First-principles data

Al1 Pd5 Sc1 (P4/mmm, No. 123) / r2SCAN meta-GGA / average Sc Bader charge: 1.66 e / average Pd Bader charge: -0.73 e / average Al Bader charge: 1.99 e
Eu6 O12 Te1 (R-3, No. 148) / r2SCAN meta-GGA / average Eu Bader charge: 2.06 e / average Te Bader charge: 3.39 e / average O Bader charge: -1.31 e
Cu4 Zn8 Zr1 (I4/mmm, No. 139) / r2SCAN meta-GGA / average Zr Bader charge: 1.52 e / average Cu Bader charge: -0.31 e / average Zn Bader charge: -0.04 e
TiPd5Au4 (C2/m) / r2SCAN meta-GGA / average Ti Bader charge: 1.63 e / average Pd Bader charge: -0.11 e / average Au Bader charge: -0.28 e
Bi1 Ca1 (P63/mmc, No. 194) / r2SCAN+rVV10 / average Ca Bader charge: 1.40 e / average Bi Bader charge: -1.40 e
Ag1 Al2 Au2 Y1 (P-3m1, No. 164) / r2SCAN meta-GGA / average Y Bader charge: 1.82 e / average Ag Bader charge: -0.42 e / average Au Bader charge: -2.28 e / average Al Bader charge: 1.58 e
La3Zn11 (Immm) / r2SCAN meta-GGA / average La Bader charge: 1.37 e / average Zn Bader charge: -0.37 e
MgAl5 (P1) / r2SCAN meta-GGA / average Mg Bader charge: 1.51 e / average Al Bader charge: -0.30 e
Ba2 Pd1 (I41/amd, No. 141) / r2SCAN meta-GGA / average Ba Bader charge: 0.86 e / average Pd Bader charge: -1.64 e
Hf1 Ir1 Mn1 Zr1 (F-43m, No. 216) / r2SCAN meta-GGA / average Hf Bader charge: 1.53 e / average Zr Bader charge: 1.56 e / average Mn Bader charge: -0.61 e / average Ir Bader charge: -2.47 e
Ce2 Pa1 Rb3 S6 (C2/m, No. 12) / r2SCAN+rVV10 / average Rb Bader charge: 0.79 e / average Ce Bader charge: 1.81 e / average Pa Bader charge: 2.15 e / average S Bader charge: -1.35 e
F9 Mn2 Tl3 V1 (P-3m1, No. 164) / r2SCAN+U / average Tl Bader charge: 0.88 e / average Mn Bader charge: 1.65 e / average V Bader charge: 1.62 e / average F Bader charge: -0.84 e
Al1 La1 Mg1 Zn2 (I-4m2, No. 119) / r2SCAN meta-GGA / average La Bader charge: 1.43 e / average Mg Bader charge: 1.42 e / average Zn Bader charge: -1.43 e / average Al Bader charge: 0.00 e
As1 La3 S6 (Cmc21, No. 36) / r2SCAN+rVV10 / average La Bader charge: 1.94 e / average As Bader charge: 0.90 e / average S Bader charge: -1.12 e
Ag1 Cl6 Cu2 Pd1 (P-1, No. 2) / r2SCAN+U+rVV10 / average Ag Bader charge: 0.72 e / average Cu Bader charge: 0.69 e / average Pd Bader charge: 0.88 e / average Cl Bader charge: -0.50 e
Cu1 Ru1 Y2 (Fm-3m, No. 225) / r2SCAN meta-GGA / average Y Bader charge: 1.51 e / average Ru Bader charge: -1.98 e / average Cu Bader charge: -1.04 e
S1 Sb3 Zr5 (P63/mcm, No. 193) / r2SCAN meta-GGA / average Zr Bader charge: 1.25 e / average Sb Bader charge: -1.59 e / average S Bader charge: -1.50 e
Ba3Pd8Bi (R3m) / r2SCAN meta-GGA / average Ba Bader charge: 1.18 e / average Pd Bader charge: -0.47 e / average Bi Bader charge: 0.21 e
C14 Laves phase KAu2 (P63/mmc) / r2SCAN meta-GGA / average K Bader charge: 0.76 e / average Au Bader charge: -0.38 e
Mg8Pt4B (Fd-3m) / r2SCAN meta-GGA / average Mg Bader charge: 1.54 e / average Pt Bader charge: -3.12 e / average B Bader charge: 0.16 e
As2 Ba3 Bi2 Pd4 (P-3m1, No. 164) / r2SCAN+rVV10 / average Ba Bader charge: 1.28 e / average Pd Bader charge: -0.50 e / average Bi Bader charge: -0.02 e / average As Bader charge: -0.90 e
Co5 Fe6 Ir1 (Immm, No. 71) / r2SCAN meta-GGA / average Fe Bader charge: 0.37 e / average Co Bader charge: -0.19 e / average Ir Bader charge: -1.25 e
Au1 La2 Mg4 Pt1 (Amm2, No. 38) / r2SCAN meta-GGA / average La Bader charge: 1.22 e / average Mg Bader charge: 0.99 e / average Pt Bader charge: -3.39 e / average Au Bader charge: -3.00 e
CuCoTe4 (C2/m) / r2SCAN meta-GGA / average Cu Bader charge: 0.18 e / average Co Bader charge: 0.16 e / average Te Bader charge: -0.09 e
Eu2YTaO6 (P21/c) / r2SCAN meta-GGA / average Eu Bader charge: 1.62 e / average Y Bader charge: 2.19 e / average Ta Bader charge: 2.95 e / average O Bader charge: -1.40 e
Mg1 Pd2 Zr2 (P4/mbm, No. 127) / r2SCAN meta-GGA / average Mg Bader charge: 1.35 e / average Zr Bader charge: 1.44 e / average Pd Bader charge: -2.12 e
Ca1 F6 Ru1 (R-3, No. 148) / r2SCAN meta-GGA / average Ca Bader charge: 1.72 e / average Ru Bader charge: 2.25 e / average F Bader charge: -0.66 e
Br5 Li1 Mn1 Tl2 (Cmc21, No. 36) / r2SCAN+U+rVV10 / average Li Bader charge: 0.89 e / average Tl Bader charge: 0.69 e / average Mn Bader charge: 1.36 e / average Br Bader charge: -0.73 e
Fe1 Ga1 U1 (P-62m, No. 189) / r2SCAN meta-GGA / average U Bader charge: 0.96 e / average Fe Bader charge: -0.55 e / average Ga Bader charge: -0.41 e
LiZr4S8 (F-43m) / r2SCAN meta-GGA / average Li Bader charge: 0.89 e / average Zr Bader charge: 2.15 e / average S Bader charge: -1.19 e
In1 Te2 Ti1 (P-3m1, No. 164) / r2SCAN+rVV10 / average In Bader charge: 0.49 e / average Ti Bader charge: 1.43 e / average Te Bader charge: -0.96 e
Li1 Pr1 Sn1 (P63mc, No. 186) / r2SCAN meta-GGA / average Li Bader charge: 0.84 e / average Pr Bader charge: 1.38 e / average Sn Bader charge: -2.22 e